First-principles data

With PBEsol, we obtain for rhombohedral HgAlBSnO₆ (R3) a volume of 11.9 Å³/atom.
With rVV10, we obtain for a V_I⁰ center (next to 1 Bi, 8 I, 4 O and 4 Y) in tetragonal YBiO₂I₂ (P4mm) (24-atom supercell) (remark: doubtful: the moment doesn't fit the electron count, so bands are partly filled on this k-mesh) a computed widest gap near the Fermi level of 1.518 eV and a computed gap between filled and empty levels of 0.000 eV.
Calculations on tetragonal MoRh₂Al (P4/mmm) with MACE-MPA-0 (machine-learned potential) yield a shear modulus (Hill average) of 126.4 GPa, a Young's modulus (Hill average) of 323.5 GPa, an elastic constant C11 of 434.8 GPa, an elastic constant C12 of 128.3 GPa, an elastic constant C13 of 178.8 GPa and an elastic constant C33 of 360.0 GPa.
With PBEsol, we obtain for Ga substituting for Al (site 1 of 2) in HfZrPd2Cu2Al2 (P-4m2) (1 in 8) a substitution energy of 0.25 eV.
With r2SCAN, we obtain for monoclinic TaMoSiC₃ (Cm) a volume of 12.4 Å³/atom.
Calculations on a (010)-oriented surface of monoclinic Sr₂ScZrO₆ (P2₁/c) (8.7 Å thin film) with HISS yield a density of states within about 0.2 eV of the Fermi level of 0.507 states/eV per atom.
Calculations on a (11-20)-oriented surface of rhombohedral SrMgPd₂ (R-3m) (13.5 Å thin film) with LDA yield a density of states within about 0.2 eV of the Fermi level of 0.440 states/eV per atom.
With PET-OMAD-S (machine-learned potential), we obtain for orthorhombic Pt₅PdGe₂Si (Amm2) a volume of 14.8 Å³/atom.
Calculations on a (11-20)-oriented surface of rhombohedral MgTi₂C (R-3m) (6.1 Å thin film) with AM05 yield a density of states within about 0.2 eV of the Fermi level of 1.017 states/eV per atom.
Calculations on a Ru_Fe center in tetragonal Fe₂CoNi₄ (I4/mmm) (25% Ru doping) with r2SCAN yield a density of states within about 0.4 eV of the Fermi level of 1.002 states/eV per atom, a spin polarisation near the Fermi level of -53.14 %, a net spin moment of the cell of 18.5 μB and a largest spin moment on one atom of 2.843 μB.
Calculations on monoclinic Ru₄BeSn₇ (Cm) (pair arrangement: intermediate) with WC (remark: doubtful: it includes the strain energy of another functional's geometry) yield an interaction energy of the pair (negative for attraction) of -0.289 eV.
With DSH, we obtain for a P_N center in orthorhombic Na₅WNO₄ (Cmc2₁) (1 of 4 replaced) a computed widest gap near the Fermi level of 5.215 eV and a computed gap between filled and empty levels of 5.215 eV.
Calculations on a (110)-oriented surface of tetragonal Hf₅RuRh₄ (P4/mmm) (7.0 Å thin film) with r2SCAN yield a work function of 4.19 eV.
Calculations on a Bi_Cu center (site 1 of 3) in triclinic Cu₂C₃S₃ (P-1) (25% Bi doping) with rev-vdW-DF2 yield a density of states within about 0.4 eV of the Fermi level of 0.250 states/eV per atom.
With SCAN+rVV10, we obtain for a Cd_Ga center in a sheet of HgGaTeI (1 of 9 replaced) (remark: doubtful) an ionization potential of 5.44 eV.
With r2SCAN, we obtain for a V_P⁰ center (site 3 of 3) in orthorhombic In₆P₅As (Pmm2) (24-atom supercell) a mean outward shift of the defect site's first shell of neighbours of -0.176 Å and a largest shift of a host atom of 0.658 Å.